Calculated properties

Task: estimate the r²SCAN+SOC result for Pb substituting for Bi in a sheet of MgZnBi (1 in 8) (remark: doubtful).
Answer: work function 3.93 eV

Task: estimate the DFT (r2SCAN) result for the (110) surface of Sc2RuNi (P4/mmm) (11.2 Å film).
Answer: work function 3.94 eV

Task: estimate the WC result for Zr₂Sn(001) surface (I4/mmm) (film thickness 14.3 Å).
Answer: work function 2.95 eV

Q: What does hybrid DFT (HSE06) give for a (101̄0)-cut slab of ScAuSn (thickness t ≈ 8 Å (ordered-cell indices))?
A: The work function is 4.48 eV.

Task: estimate the DFT (r2SCAN) result for CaPtPdGa₂(100) surface (P4/nmm) (film thickness 8.2 Å).
Answer: work function 3.76 eV

Task: estimate the DFT (PBEsol) result for the (110) surface of VAu3 (P4/nmm) (11.0 Å film).
Answer: work function 4.97 eV

Q: What does DFT (r2SCAN) give for the (100) surface of La2Pd2In (P4/mbm) (3.9 Å film)?
A: The work function is 2.54 eV.

Q: What does DFT (r2SCAN) give for the (010) surface of Sr3Ir2Ga4 (C2/m) (4.5 Å film)?
A: The work function is 2.81 eV.